Simulation summary

At the DFT-HSE06 level, β-lithium aluminide (Fd-3m) (+2.25% biaxial strain in (110), no Poisson relaxation) (remark: doubtful: the k-mesh, or the interpolation on it, may be too coarse) shows a DOS within ~0.2 eV of EF of 0.129 states/eV per atom.